| Formula | Symmetry | Theory | max. polar LO freq. [cm^-1] |
|---|---|---|---|
| Bi1 La1 O2 Te1 | I4mm | r2SCAN | 495 |
| O4 Sb1 Y1 | P2_1/c | r2SCAN | 796 |